Simulation summary

Within PET-OMat-S (machine-learned potential), TiMoN (space group P3m1) is found to have a lowest optical phonon at the zone centre (negative if imaginary) of 169.7 cm⁻¹.